- RuNbO4 [Cmmm], +1.6% uniaxial strain along [100]: HSEsol maximum site-projected spin moment 0.740 μ_B
- ordered MnFe2Ge0.75Si0.25 [#166]: PBE maximum site-projected spin moment 2.610 μ_B
- CrCl3, sheet, +3% biaxial strain in its plane: PBEsol maximum site-projected spin moment 2.856 μ_B, strain energy 9.282 meV atom⁻¹, average in-plane stress (tensile positive) 1.345 N/m